decomposition of surface-bound MoO2Br2 to surface-bound MoO2Br and Br on Mo(110) already carrying 3.6 Br adatoms per nm², lateral cell area: 1.12 nm² by RPBE//rev-vdW-DF2 (remark: the saddle has no imaginary mode on a rigid slab; the layer rearranges into a higher form than its reference, and a lower one may exist) => energy of the transition state relative to the gas-phase reactant -2.21 eV, energy of the transition state less that on the clean surface, both relative to the gas 0.86 eV